Simulation summary

HfB2 (hafnium diboride) in P6/mmm, additional atom of magnesium, occupying a B site after displacing its B atom
functional: r²SCAN
Mg site moment, m(Mg): 0 μ_B
defect relaxation volume: 26.1 Å^3
minimum Mg-B distance: 2.05 angstrom
minimum Mg-Hf distance: 2.60 angstrom